Computed values

Compound, System, Theory, Remark, Defect level (+2/+1) above E_V of 4H-SiC [eV]
O vacancy with added H and F near the interface of SiO2 on the polar faces of 4H-SiC, "in a-SiO2 0.9 Å from interface 1, the Si-face 4H-SiC(0001)/a-SiO2 interface", r2SCAN meta-GGA, one site in one model; a metastable level in HSE06; the same calculation in HSE06 missed its lab check, 1.86